DFT results

Q: What does r2SCAN give for a La substitutional on Al next to a C substitutional on Al in α-Al<sub>2</sub>O<sub>3</sub> (charge +2, C1 symmetry, local vibrational mode: the 2nd highest of 3) (remark: its lab check passed, but had no case like this)?
A: The change in harmonic wavenumber when the defect's carbon-12 atom is replaced by carbon-13 is -40.9 cm-1.

Task: estimate the r2SCAN result for a Si substitutional on Y next to a Si substitutional on Y in C-type Y<sub>2</sub>O<sub>3</sub> (charge +2, C1 symmetry, local vibrational mode: the highest of 8) (remark: its lab check passed, but had no case like this).
Answer: harmonic isotope shift for ²⁸Si → ³⁰Si at both Si atoms of the defect -9.5 cm-1 and ¹⁶O → ¹⁸O isotope shift of the harmonic frequency for an O atom 1.66 Å from the defect Si atom -15.0 cm-1

Task: estimate the r2SCAN result for Ga on Sn's site next to interstitial H in rutile SnO2 [P42/mnm] (charge 0, Cs symmetry, local vibrational mode: the 4th highest of 4, mostly of atoms other than the defect's H, in a phonon gap) (remark: its lab check passed, but had no case like this).
Answer: ¹⁶O → ¹⁸O isotope shift of the harmonic frequency for an O atom 0.98 Å from the defect H atom -13.1 cm-1

Q: What does r2SCAN give for a Zn substitutional on Ga next to a B substitutional on Ga in ZB GaAs (charge -1, Cs symmetry, local vibrational mode: the 3rd highest of 3)?
A: The isotopic shift Δν in the harmonic approximation (¹⁰B relative to ¹¹B at the B atom of the defect) is 21.7 cm-1.

Q: What does r2SCAN give for a B substitutional on Si next to a B substitutional on Si in zinc-blende SiC (3C polytype, charge 0, Cs symmetry, local vibrational mode: the 2nd highest of 4, mostly of atoms other than the defect's B and B, in a phonon gap) (remark: its lab check passed, but had no case like this)?
A: The Δω<sub>harm</sub> (¹¹B → ¹⁰B, both defect B atoms) is 0.8 cm-1.

Q: What does r2SCAN give for N on P's site next to O on P's site in zinc-blende GaP [F-43m] (charge -1, C1 symmetry, local vibrational mode: the 4th highest of 5) (remark: the cell may be too small)?
A: The ν<sub>harm</sub>(¹⁸O) − ν<sub>harm</sub>(¹⁶O) for isotopic substitution of the defect O is -0.8 cm-1 and the harmonic ¹⁴N → ¹⁵N isotope shift for the defect N atom is -12.1 cm-1.

Task: estimate the r2SCAN result for an Y substitutional on Zr next to a C substitutional on O in ordered Hf<sub>0.5</sub>Zr<sub>0.5</sub>O<sub>2</sub> [Pc, monoclinic] (polar orthorhombic phase, Hf and Zr in alternate (001) planes, charge +2, at a 4-fold site of O, C1 symmetry, local vibrational mode: the 2nd highest of 2, an asymmetric O-C-O stretch) (remark: its lab check passed, but had no case like this).
Answer: change in harmonic wavenumber when the defect's carbon-12 atom is replaced by carbon-13 -25.2 cm-1

Q: What does r2SCAN give for a Si substitutional on Zr next to a Hf substitutional on Zr in monoclinic ZrO<sub>2</sub> [P2<sub>1</sub>/c, monoclinic] (charge 0, C1 symmetry, local vibrational mode: the highest of 3, mainly a stretch of O-Si) (remark: its lab check passed, but had no case like this; the structure may be metastable in r2SCAN)?
A: The harmonic vibrational frequency shift on substituting ³⁰Si for the defect's ²⁸Si is -9.0 cm-1 and the ¹⁶O → ¹⁸O isotope shift of the harmonic frequency for an O atom 1.64 Å from the defect Si atom is -26.3 cm-1.

Q: What does r2SCAN give for an interstitial H atom next to an O vacancy in tetragonal SrTiO<sub>3</sub> (charge +1, Cs but nearly C2v symmetry, local vibrational mode: the highest of 3) (remark: the perfect host has unstable modes in r2SCAN; the H fills the vacancy; rough, as the stretch pulls hard on its neighbours)?
A: The harmonic frequency shift on replacing the defect's hydrogen with deuterium is -332.1 cm-1 and the ν(H)/ν(D) (harmonic, H → D at the defect) is 1.354.

Q: What does r2SCAN give for a Si substitutional on Al next to a Ca substitutional on Al in 2H-AlN (charge 0, C1 symmetry, local vibrational mode: the only one, mainly a stretch of N-Si) (remark: may lie within the host's longitudinal optical band)?
A: The harmonic vibrational frequency shift on substituting ³⁰Si for the defect's ²⁸Si is -5.3 cm-1.

Task: estimate the r2SCAN result for a Mn substitutional on Ga next to a B substitutional on Ga in wurtzite GaN [P6<sub>3</sub>mc, hexagonal] (charge +2, Cs symmetry, local vibrational mode: the 4th highest of 8 found about its light atoms, mostly of atoms other than the defect's B, in a phonon gap) (remark: its lab check passed, but had no case like this).
Answer: ν<sub>harm</sub>(¹⁵N) − ν<sub>harm</sub>(¹⁴N) for substitution of one N at a distance of 1.53 Å from the defect B -8.6 cm-1

Task: estimate the r2SCAN result for a Ge substitutional on La next to an Al substitutional on La in hexagonal La<sub>2</sub>O<sub>3</sub> [P-3m1, trigonal] (charge -3, at a 4-fold site of O, C1 symmetry, local vibrational mode: the 2nd highest of 4, mainly a stretch of O-Al) (remark: its lab check passed, but had no case like this).
Answer: ¹⁶O → ¹⁸O isotope shift of the harmonic frequency for an O atom 1.79 Å from the defect Al atom -23.8 cm-1

Task: estimate the r2SCAN result for an interstitial Li atom next to a substitutional Si dopant in diamond-cubic Ge (at the measured lattice, charge +1, C2v symmetry, local vibrational mode: the 3rd highest of 6).
Answer: change in harmonic vibrational wavenumber on substituting ⁶Li for ⁷Li in the defect 26.1 cm-1

Task: estimate the r2SCAN result for an O interstitial next to a Si substitutional on Hf in o-HfO<sub>2</sub> [Pca2<sub>1</sub>, orthorhombic] (charge +2, at a 3-fold site of O, C1 symmetry, local vibrational mode: the 2nd highest of 4) (remark: its lab check passed, but had no case like this).
Answer: harmonic vibrational frequency shift on substituting ³⁰Si for the defect's ²⁸Si -9.7 cm-1 and ¹⁶O → ¹⁸O isotope shift of the harmonic frequency for an O atom 1.66 Å from the defect Si atom -9.9 cm-1